First-principles data

Compound  Symmetry  Method  Calculated smallest direct band-gap energy Eg,dir [eV]  Calculated electronic band gap Eg with SOC included [eV]
BiBr₆RbTl  P312  DFT-HSE06  0.87  0.70
As₂CsTe  P2₁/m  r2SCAN+rVV10  1.39  1.16